{"formula": "LiBaTmTe3", "sg": "Cmcm", "xc": "r2SCAN+rVV10", "nearest neighbours (Li–Te) [Å]": 2.70, "nearest neighbours (Tm–Te) [Å]": 3.02, "nearest neighbours (Ba–Te) [Å]": 3.46}
{"formula": "Zn2Au3Ba2", "sg": "Cmcm", "xc": "r²SCAN", "nearest neighbours (Au–Zn) [Å]": 2.67, "nearest neighbours (Ba–Au) [Å]": 3.32}
{"formula": "Al4PtNiSr2", "sg": "Amm2", "xc": "r²SCAN", "nearest neighbours (Ni–Al) [Å]": 2.44, "nearest neighbours (Pt–Al) [Å]": 2.56, "nearest neighbours (Sr–Ni) [Å]": 3.04, "nearest neighbours (Sr–Pt) [Å]": 3.08}
{"formula": "AlRu4Zr2Sc", "sg": "R-3m", "xc": "r²SCAN", "nearest neighbours (Zr–Ru) [Å]": 2.64, "nearest neighbours (Ru–Al) [Å]": 2.69, "nearest neighbours (Sc–Ru) [Å]": 2.75}
{"formula": "Hf3ZrC2Sb2", "sg": "P3m1", "xc": "r²SCAN", "nearest neighbours (Hf–C) [Å]": 2.29, "nearest neighbours (Zr–C) [Å]": 2.35, "nearest neighbours (Hf–Sb) [Å]": 2.98}
{"formula": "PaMg2K3S6", "sg": "C2/m", "xc": "r²SCAN", "nearest neighbours (Pa–S) [Å]": 2.66, "nearest neighbours (Mg–S) [Å]": 2.67, "nearest neighbours (K–S) [Å]": 3.15}
{"formula": "C14 Os2La", "xc": "r²SCAN", "nearest neighbours (Os–Os) [Å]": 2.63, "nearest neighbours (La–Os) [Å]": 3.14}
{"formula": "TlUO3F", "sg": "P21/m", "xc": "r²SCAN", "nearest neighbours (U–O) [Å]": 1.85, "nearest neighbours (U–F) [Å]": 2.43, "nearest neighbours (Tl–O) [Å]": 2.82}
{"formula": "Nb4CP2", "sg": "P-62m", "xc": "r²SCAN", "nearest neighbours (Nb–C) [Å]": 2.17, "nearest neighbours (Nb–P) [Å]": 2.52}
{"formula": "C12H10Br4", "sg": "P-1", "xc": "r2SCAN+rVV10", "nearest neighbours (C–H) [Å]": 1.08, "nearest neighbours (C–C) [Å]": 1.38, "nearest neighbours (C–Br) [Å]": 1.96}
{"formula": "ZnF2", "sg": "Cmce", "xc": "r2SCAN+rVV10", "nearest neighbours (Zn–F) [Å]": 2.03}
{"formula": "PHSF2", "sg": "P21/c", "xc": "r2SCAN+rVV10", "nearest neighbours (P–H) [Å]": 1.39, "nearest neighbours (P–F) [Å]": 1.56, "nearest neighbours (P–S) [Å]": 1.89}
{"formula": "Ga3Ni4La2Ge", "sg": "P-4m2", "xc": "r²SCAN", "nearest neighbours (Ni–Ga) [Å]": 2.41, "nearest neighbours (Ni–Ge) [Å]": 2.44, "nearest neighbours (La–Ni) [Å]": 3.19}
{"formula": "RhNb3", "sg": "Fm-3m", "xc": "r²SCAN", "nearest neighbours (Nb–Nb) [Å]": 2.79, "nearest neighbours (Nb–Rh) [Å]": 2.79}
{"formula": "IrRh5La8", "sg": "I-4", "xc": "r²SCAN", "nearest neighbours (La–Ir) [Å]": 2.84, "nearest neighbours (La–Rh) [Å]": 2.84}
{"formula": "K2RhTe3O12", "sg": "R-3m", "xc": "r²SCAN", "nearest neighbours (Te–O) [Å]": 1.89, "nearest neighbours (Rh–O) [Å]": 1.97, "nearest neighbours (K–O) [Å]": 2.95}
{"formula": "Cu2NiLa", "sg": "P-1", "xc": "r²SCAN", "nearest neighbours (Ni–Ni) [Å]": 2.40, "nearest neighbours (Ni–Cu) [Å]": 2.46, "nearest neighbours (La–Ni) [Å]": 2.92}
{"formula": "Fe2Si3", "sg": "Pbcn", "xc": "r²SCAN", "nearest neighbours (Fe–Si) [Å]": 2.21}
{"formula": "Ca2Sc3Ge4", "sg": "Pnma", "xc": "r²SCAN", "nearest neighbours (Ge–Ge) [Å]": 2.61, "nearest neighbours (Sc–Ge) [Å]": 2.76, "nearest neighbours (Ca–Ge) [Å]": 3.00}
{"formula": "RhSrF6", "sg": "P-1", "xc": "r²SCAN", "nearest neighbours (Rh–F) [Å]": 1.90, "nearest neighbours (Sr–F) [Å]": 2.64}
{"formula": "CuPt5Ti6", "sg": "C2/m", "xc": "r²SCAN", "nearest neighbours (Ti–Pt) [Å]": 2.72, "nearest neighbours (Ti–Cu) [Å]": 2.77}
{"formula": "ZrTi3Nb", "sg": "C2/m", "xc": "r²SCAN", "nearest neighbours (Ti–Nb) [Å]": 2.72, "nearest neighbours (Zr–Nb) [Å]": 2.93}
{"formula": "Zr4Ir", "sg": "I4/m", "xc": "r²SCAN", "nearest neighbours (Zr–Ir) [Å]": 2.84}
{"formula": "Ca3HfZr2As6", "sg": "C2/m", "xc": "r²SCAN", "nearest neighbours (Hf–As) [Å]": 2.74, "nearest neighbours (Zr–As) [Å]": 2.76, "nearest neighbours (Ca–As) [Å]": 2.94}
{"formula": "EuCoOSe", "sg": "P63mc", "xc": "r²SCAN", "nearest neighbours (Co–O) [Å]": 1.87, "nearest neighbours (Eu–O) [Å]": 2.37, "nearest neighbours (Co–Se) [Å]": 2.44}
{"formula": "RhGdSi", "sg": "Pnma", "xc": "r²SCAN", "nearest neighbours (Rh–Si) [Å]": 2.45, "nearest neighbours (Gd–Rh) [Å]": 2.96}
{"formula": "TaPuBa2O6", "sg": "Fm-3m", "xc": "r²SCAN", "nearest neighbours (Ta–O) [Å]": 1.99, "nearest neighbours (Pu–O) [Å]": 2.30, "nearest neighbours (Ba–O) [Å]": 3.04}
{"formula": "UTh2La3N6", "sg": "C2/m", "xc": "r²SCAN", "nearest neighbours (U–N) [Å]": 2.32, "nearest neighbours (Th–N) [Å]": 2.52, "nearest neighbours (La–N) [Å]": 2.67}
{"formula": "Au3Ag2La2", "sg": "Cmcm", "xc": "r²SCAN", "nearest neighbours (Au–Au) [Å]": 2.69, "nearest neighbours (Ag–Au) [Å]": 2.74, "nearest neighbours (La–Au) [Å]": 3.13}
{"formula": "Bi2Gd2O7", "sg": "Fd-3m", "xc": "r²SCAN", "nearest neighbours (Bi–O) [Å]": 2.21, "nearest neighbours (Gd–O) [Å]": 2.36}
{"formula": "Zr4Ir7Ge6", "sg": "Im-3m", "xc": "r²SCAN", "nearest neighbours (Ir–Ge) [Å]": 2.55, "nearest neighbours (Zr–Ir) [Å]": 2.89}
{"formula": "Au3Mg2", "sg": "I4/mmm", "xc": "r²SCAN", "nearest neighbours (Mg–Au) [Å]": 2.77}